compound; space group; system; method; electron work function [eV]
Sm4AlS2 (012); Cmcm, #63; -; r²SCAN+rVV10; 3.58
LaPdPtGa2 (100); P4/nmm, #129; -; DFT (r2SCAN); 3.93
Ti3CO2 (103); Fddd, #70; -; DFT (r2SCAN); 2.51
Fe3Pd4Cu (102); P4/mmm, #123; -; DFT (r2SCAN); 4.42
FeSiB (151); Cmcm, #63; -; DFT (r2SCAN); 4.72
Fe7Ni3; C2/m; (30-1) surface; DFT (r2SCAN); 4.79
Magnéli phase V5O9 (10-2); P-1, #2; -; DFT (r2SCAN); 4.97
AuGa; Pnma; (110) surface; DFT (r2SCAN); 4.46
MgPt (110); P2_13, #198; -; DFT (r2SCAN); 3.50
Na13Pb2 (012); P-1, #2; -; DFT (r2SCAN); 2.72
Ba3SnN (21-30); P6_3/mmc, #194; -; r²SCAN+rVV10; 2.43
Ti2Cu (105); I4/mmm, #139; -; DFT (r2SCAN); 3.95